Crystal  Symmetry  System  Method  Remark  Result
atomic O adsorbed on Mo(110) precovered with 1.7 PhEt per nm²  -  1.75 nm² cell, PhEt: ethylbenzene  optB88-vdW//rev-vdW-DF2  the same calculation in rev-vdW-DF2 missed its lab check on clean surfaces; the search may have missed a lower arrangement of the layer; the clean surface's cell may differ in width  change in adsorption energy from the clean surface (positive if weaker) -0.06 eV
α-quartz SiO$_2$  #154  Au$_{Si}$ center, charge -2, spin 1/2, about C1 symmetry, nucleus: O with 1 Si at 1.57 Å and 1 Au at 1.97 Å, 1.97 Å from the atom with the most spin, the higher in isotropic coupling's size of 2 such  DD-PBE0 on HSE06 geometries  -  isotropic ¹⁷O hyperfine coupling a -19.0 MHz; axial ¹⁷O hyperfine coupling b (A∥ = a + 2b) -8.52 MHz; quadrupole coupling eQVzz/h of ¹⁷O -4.74 MHz; net spin on the atom (in its Voronoi cell) 0.050 electrons
the aqueous reaction H2O + Si(OSiH3)3(OP(O)(OH)2) → Si(OH)(OSiH3)2(OP(O)(OH)2) + SiH3(OH)  -  undissociated molecules at 1 mol/L in pure water, no explicit solvent  DLPNO-CCSD(T)/CBS//B3LYP-D4 plus ωB97M-V/SMD solvation  checked against only a few measurements  Gibbs energy of reaction at 25 °C 3.5 kJ/mol
Zr(OEt)4 adsorbed on hydroxylated α-Al2O3(0001), with 15.3 bridging OH per nm²  -  adsorbed as the whole molecule, 0.73 per square nanometre  ωB97M-V//r2SCAN+rVV10  not checked against measurements; counts from the monomer, though the vapour can be largely dimers  adsorption energy (negative if bound) -2.00 eV
Hf(NMe2)4 adsorbed on bare amorphous InGaZnO4  -  adsorbed as the whole molecule, 0.86 per square nanometre  r2SCAN+rVV10  partly dissociated, with a bond stretched by over 18%; one small patch, and a learned potential made the glass  shortest bond from adsorbate Hf to surface O 2.03 Å; shortest bond from adsorbate N to surface In 2.20 Å; shortest bond from adsorbate N to surface Zn 2.05 Å; shortest bond from adsorbate N to surface Ga 2.05 Å; largest change in Hf-N bond length on adsorption 0.371 Å; largest change in C-N bond length on adsorption 0.037 Å
C$_2$H$_4$* → CH$_2$CH* + H* on Al/Sc-terminated Al$_3$Sc(111)  -  -  optB88-vdW//rev-vdW-DF2  the same calculation in rev-vdW-DF2 missed its lab check  activation barrier from the adsorbed reactant 1.03 eV; energy of the transition state relative to the gas-phase reactant 0.06 eV
AlIr  #221  isolated [100] nanowire with a diameter of 0.48 nm, made, 4 atoms per unit cell, composition Al$_2$Ir$_2$  r²SCAN  not checked against measurements; magnetic here, unlike the bulk, perhaps spuriously  excess energy over the bulk crystal (0 K) 1.933 eV/atom; excess energy per nominal surface area (0 K) 2.76 J/m²
gas-phase dissociative electron attachment e⁻ + MoCl4(OEt) → MoCl4 + OEt⁻  -  -  r2SCAN-D4//ωB97X-D3(BJ)  not checked against measurements  thermochemical threshold energy at 0 K 0.82 eV
Ru  #194  Ru$_{i}$ center, Ru–Ru dumbbell centered on the Ru lattice site, lowest-energy dumbbell identified  RPBE + dilute-defect thermodynamics with r2SCAN vibrations  not checked against measurements  log10 of the equilibrium concentration per lattice site at 400 °C -50.5
adsorbate-free Co(0001)  -  surface Co atom (bonded to H and 9 Co, and to S of the adsorbate; 0.1 Å above the adsorbate-free surface's top heavy atom) beside reacted PhSH (split into C6H5S (on Co) and H (on Co)), 1.19 nm⁻² coverage  RPBE ΔSCF on r2SCAN+rVV10 geometries  its lab check passed, but had no case like this; other products may be lower; about the mean of a spin-split line  core-level Co 2p3/2 binding-energy shift (relative to the substrate's own line) -0.11 eV
wurtzite-structure (B4) CoO(0001) with 5.7 bridging OH per nm², standing in for the native oxide of cobalt  -  reaction O-H* + MoO2Cl2 → O-MoO2Cl* + HCl, simulation cell cross-section 1.40 nm²  HSE06-D3(BJ)//r2SCAN+rVV10  r2SCAN+rVV10 missed its lab check on barriers; a lower path may exist; a structure isn't fully relaxed; other bonds change too  transition-state energy (relative to the separated reactants) -1.53 eV
reaction Al(CH3CH(CH2)CH3)2(Me-amd)* → Al(CH3CH(CH2)CH3)2* + Me-amd* on Al-terminated RuAl(100)  -  Me-amd: N,N'-dimethylacetamidinate  rev-vdW-DF2  this method missed its lab check; no saddle was found on the path  energy of the proposed path's top above the adsorbed reactant 0.18 eV; energy of the proposed path's top relative to the gas-phase reactant -1.68 eV